Computed values

crystal & space group & method & calculated largest energy gap near the Fermi level [eV] & calculated energy gap between occupied and unoccupied states [eV] \\
\hline
Ba2SnTe3 & P-1 & HSE06 & 2.283 & 2.283 \\